Calculated properties

## half-Heusler LiMgSb
DFT (PBEsol) results
formation energy from the elements: -0.57 eV/atom